Q: What does ωB97M-V//r2SCAN+rVV10 with a CCSD(T) cluster correction give for the reaction Cl* + SiH3Cl → H* + SiH2Cl2 on silicon (100) surface, 2×1 dimer reconstruction, with one chlorine atom on each dimer atom (1.18 nm² cell) (remark: r2SCAN+rVV10 missed its lab check on barriers)?
A: The saddle-point energy relative to the isolated reactants is 1.41 eV.

Q: What does r2SCAN-D4/SMD//B3LYP-D4 with no outer waters give for the aqueous conversion of [WO(OH)4(H2O)]⁻ (distorted octahedral, doublet) to [WO(OH)4]⁻ (square pyramidal, doublet) (balanced by liquid water) (remark: not checked against measurements)?
A: The standard Gibbs energy change at 25 °C is -16.1 kJ/mol.

Q: What does HSE06-D3(BJ)//r2SCAN+rVV10 give for the etch step (*Si)2GeF2 → the surface without it + GeF2(g) (GeF2 leaving; once the site has reacted with 1 F2) on Si<sub>0.5</sub>Ge<sub>0.5</sub>(100)-(2×1) with one F per dimer atom (at a site where one Ge atom starts bonded to F at 1.72, F at 1.77, Si at 2.39, Si at 2.40 Å, 1.22 nm² cell) (remark: r2SCAN+rVV10 missed its lab check on desorption; one random arrangement of the alloy)?
A: The ΔE to the separated products is 2.53 eV and the E<sub>des</sub>(product) is 0.88 eV.

Task: estimate the r2SCAN+rVV10 result for the etch step CF3I(g) → CF3 (on 1 O and 2 Sr) + I (on 2 Sr) (CF3I breaking its C-I bond) on clean tetragonal SrTiO<sub>3</sub>(001) with SrO as the outermost layer (1.21 nm² cell) (remark: not checked against measurements).
Answer: ΔE<sub>ads</sub> before reaction (negative if bound) -0.95 eV and product energy with respect to the separated reactants -3.68 eV

Task: estimate the HSE06 ΔSCF on r2SCAN geometries result for an In atom (with a share of the trapped electrons; neighbours O at 2.12, 2.18, 2.38 and 2.42 Å; nearest metal Ga at 2.64 Å; 2.2 Å from the defect) at an O vacancy holding one H (charge -1; as H on metal; the missing O was bonded to 1 In and 3 Ga; nearest metals Ga at 1.8 Å, Ga at 2.2 Å, In at 2.2 Å, Ga at 2.4 Å and Ga at 3.0 Å) in a-InGaZnO (In:Ga:Zn = 1:3:2) (remark: not checked against measurements; a learned potential made the glass; metals trap two of the electrons, and in HSE06 such forms are almost never as stable as charge +1; includes a lasting rearrangement of the glass; without the cell's charged background, about 0.2 eV higher per unit of positive charge).
Answer: In 3d chemical shift in binding energy, referenced to the average of all In sites in the defect-free film -0.38 eV

Q: What does GGA-PBEsol give for F at the Σ11 (113)[1-10] symmetric tilt grain boundary in bcc Mo (one solute atom per 0.99 nm²) (remark: only its sign in r2SCAN was checked against measurements)?
A: The Rice-Wang embrittlement energy per solute atom, signed negative for embrittlers and positive for cohesion enhancers, solute at its lowest-energy site on either fracture surface is -3.31 eV.

Q: What does transition-state theory with Eckart tunneling on ωB97M-V//ωB97X-D3(BJ) give for the addition reaction MoO<sub>2</sub>F<sub>2</sub> + H<sub>2</sub>O → MoO(OH)<sub>2</sub>F<sub>2</sub> in the gas phase (remark: not checked against measurements; may be far slower at low pressure)?
A: The base-10 logarithm of the limiting high-pressure rate constant k<sub>∞</sub> in cm³ molecule⁻¹ s⁻¹ at 100 °C is -21.7, the base-10 logarithm of the limiting high-pressure rate constant k<sub>∞</sub> in cm³ molecule⁻¹ s⁻¹ at 200 °C is -20.1, the base-10 logarithm of the limiting high-pressure rate constant k<sub>∞</sub> in cm³ molecule⁻¹ s⁻¹ at 300 °C is -19.0 and the base-10 logarithm of the limiting high-pressure rate constant k<sub>∞</sub> in cm³ molecule⁻¹ s⁻¹ at 400 °C is -18.2.

Q: What does r2SCAN+rVV10 on rev-vdW-DF2 geometries give for an ordered monolayer of the carboxylic acid C7H6O2 (R-COOH → RCOO* + H*, R = phenyl, H* on a surface anion) on bare monoclinic HfO2(-111) (4.58 molecules per nm², 2 per cell) (remark: not checked against measurements)?
A: The monolayer formation energy per molecule from the uncoated substrate and the vapor (negative values favorable) is -2.62 eV.